Computed values

Calculations on MgZn₂O₃ (Imm2) with r2SCAN yield a mean Bader charge (Mg) of 1.73 e, a mean Bader charge (Zn) of 1.26 e and a mean Bader charge (O) of -1.42 e.
With r2SCAN+rVV10, we obtain for Sn₃SbTe₂ (Immm) a mean Bader charge (Sn) of 0.58 e, a mean Bader charge (Sb) of -0.47 e and a mean Bader charge (Te) of -0.63 e.